Task: estimate the HSE result for CsInSe2 (C2/c).
Answer: calculated least direct gap 2.71 eV, calculated band gap with spin-orbit coupling 2.57 eV and calculated least direct gap with spin-orbit coupling 2.57 eV
As measured, CsInSe2 (phase not stated) has a band gap of 2.81 eV.

Q: What does r²SCAN shifted to the HSE06 gap give for CuYOS (P21)?
A: The onset of direct absorption at 1 per μm is 3.41 eV, the calculated onset above band gap is 0.42 eV, the onset of direct absorption at 10 per μm is 3.87 eV, the direct absorption at 589 nm is 0.00 per μm and the efficiency of an ideal solar cell 0.5 μm thick by direct absorption is 1.5 %.

Task: estimate the r²SCAN+SOC result for AcSiS3 (P21/c).
Answer: r2SCAN gap with the coupling 3.11 eV

Q: What does r²SCAN give for PtNb2N (Cmcm)?
A: The interband ε2 (0.5 eV) is 52, the interband ε2 (0.75 eV) is 36, the interband ε2 (1 eV) is 41, the interband ε2 (1.25 eV) is 35, the interband ε2 (1.5 eV) is 36 and the interband ε2 (2 eV) is 30.

Q: What does r²SCAN give for Nb2Mn3Co (P63/mmc)?
A: The field gradient Vzz (Nb) is 0.99 ×10²¹ V/m², the field gradient's asymmetry (Nb) is 0.49, the quadrupole coupling size (Nb) is 7.68 MHz, the highest NQR line (Nb) is 1.25 MHz, the field gradient Vzz (Mn) is -1.47 ×10²¹ V/m² and the field gradient's asymmetry (Mn) is 0.65.

Task: estimate the r²SCAN result for Ga2LaGe2 (I4/mmm).
Answer: resistivity times mean free path along worst axis 41.7 ×10⁻¹⁶ Ω m²

Q: What does r²SCAN+U+rVV10 give for Cr(NH3)4ICl2 (C2/m)?
A: The hole mass (at 22° from c) is 9.5 m_e and the hole mass (at 6° from [101]) is 16 m_e.

Q: What does r²SCAN+rVV10 give for Y2In2SeS3 (P3m1)?
A: The mean electron mass is 0.50 electron masses.

Task: estimate the r²SCAN result for CuZrSc2O (P4/mmm).
Answer: reflectance (450 nm) 56 %, reflectance (550 nm) 48 %, reflectance (633 nm) 52 % and reflectance (650 nm) 52 %

Q: What does r²SCAN+rVV10 shifted to the HSE06 gap give for C5H9O4PS (Pna21)?
A: The refractive index at 589 nm (along a) is 1.70, the refractive index at 589 nm (along b) is 1.63 and the refractive index at 589 nm (along c) is 1.73.

Q: What does r²SCAN give for Sn2Ga4In5 (C2/m)?
A: The unscreened plasma energy of free electrons is 6.29 eV, the least unscreened plasma energy over polarisations is 4.77 eV, the lowest plasmon is 12.17 eV, the plasmonic quality −ε1/ε2 at 633 nm is 1.4, the sunlight absorbed by an opaque piece is 16 % and the daylight through a 10 nm film is 11 %.

Task: estimate the r²SCAN result for iron monoaluminide (Imma).
Answer: absorption of a small sphere in water (400 to 700 nm) 14 μm²/μm³ and absorption of a small sphere in water (700 to 1350 nm) 5.2 μm²/μm³